We ran r2SCAN on a (10-13)-oriented surface of Nb2W6Mn (space group No. 164) and found that its surface energy per unit area is 3.01 J/m^2. When a (010)-oriented surface of Li2Fe2Ru2O9 (space group No. 60) is calculated with r2SCAN, the surface energy per unit area is 1.20 J/m^2. When a (30-1)-oriented surface of AlO(NO3) (space group No. 4) is calculated with r2SCAN, the surface energy per unit area is 0.46 J/m^2. We ran PBEsol on the (110) surface of MnTh2N3 (space group Immm) and found that its surface energy per unit area is 1.63 J/m^2. When the (0001) surface of BaAl2O4 (space group P6322) is calculated with r2SCAN, the surface energy per unit area is 1.25 J/m^2. When the (110) surface of ClF5 (space group Cmc21) is calculated with r2SCAN, the surface energy per unit area is 0.03 J/m^2. When a (101)-oriented surface of Ca2CuFeO3S (space group No. 129) is calculated with r2SCAN, the surface energy per unit area is 0.91 J/m^2. When a (101)-oriented surface of Ni4Pd (space group No. 87) is calculated with r2SCAN+rVV10, the surface energy per unit area is 2.66 J/m^2.